Calculated properties

compound & symmetry & method & magnetic moment [Bohr magnetons per atom] \\
\hline
cubic Sc$_{4}$Ir$_{7}$Ge$_{6}$ & No. 229 & DFT (PBE) & 0.0 \\
ThIrAl & Pnma & r2SCAN meta-GGA & 0.0 \\
trigonal Co$_{2}$Al$_{3}$ & No. 164 & r2SCAN meta-GGA & 0.2 \\
low-temperature orthorhombic La$_{2}$NiO$_{4}$ & - & r²SCAN+U & 0.0 \\
monoclinic KLiMnO$_{2}$ & No. 12 & r2SCAN meta-GGA & 0.0 \\
cubic Cu$_{4}$CrBr$_{7}$ & No. 216 & r²SCAN+U & 0.2 \\
rhombohedral K$_{6}$Mg$_{5}$(CO$_{3}$)$_{8}$ & No. 148 & r²SCAN+rVV10 & 0.0 \\
triclinic K$_{2}$CdGe$_{5}$S$_{12}$ & No. 1 & r²SCAN+rVV10 & 0.0 \\
triclinic C$_{3}$HS$_{5}$Br & No. 1 & r²SCAN+D4 & 0.0 \\
Li10Hg2S7 & Cm & r2SCAN meta-GGA & 0.0 \\
tetragonal KYCo$_{2}$O$_{5}$ & No. 113 & r²SCAN+U & 0.0 \\
NaAuO2 & Pmma & r2SCAN meta-GGA & 0.0 \\